crystal	space group	functional	isochoric specific heat capacity (298 K) [J/(g K)]
Ca3ZnGe5O14	P321, #150	DFT-r2SCAN	0.553
Y2VO4(PO4)	I-4m2, #119	DFT-r2SCAN	0.539
Hg3VS2F6	C2/m	r2SCAN+U+rVV10	0.312
NaBrO3	P213, #198	DFT-r2SCAN	0.653
silver scandium aluminum selenide Ag2ScAlSe4	Pmn21, #31	r2SCAN+rVV10	0.310
Cd2Ge2AsP3	C2, #5	DFT-r2SCAN	0.335
ZnIn2TeS3	P2/m	r2SCAN+rVV10	0.313
La2Cu2O5	C2/m	DFT-r2SCAN	0.389
cubic LiRhO2	-	DFT-r2SCAN	0.545
YAg3Te3	R-3	r2SCAN+rVV10	0.215
neodymium iron oxide Nd3FeO6	Cmc21, #36	r2SCAN+U	0.347
indium gallium arsenide InGa2As3	Cc, #9	r2SCAN+rVV10	0.292